Simulation summary

We ran strained cells' levels (r2SCAN, without spin-orbit coupling) on NaZn(SO4)F (No. 15) and found that its electrons' deformation potential is 6.2 eV.